{"formula": "monoclinic ordered Mg₀.₅Cd₀.₅S₀.₂₅Te₀.₇₅", "sg": "Cm, no. 8", "xc": "r2SCAN+D4", "electron band mass [m_e]": 0.18}
{"formula": "hexagonal Ta₄Al₃", "sg": "P6/mmm, no. 191", "case": "neutral tantalum vacancy defect (VTa) (15-fold site), 28-atom host supercell, Al-rich regime", "xc": "DFT-PBEsol", "E_form [eV]": 2.70}